AsBa2GaSn (P21/m), (100) facet, 15.0 Å thick film by DFT-r2SCAN -> electron affinity (EA) 2.82 eV
O4PuSr (R-3m), (11-20) facet, 7.8 Å thick film by DFT-HSE06 (remark: doubtful) -> electron affinity (EA) 3.91 eV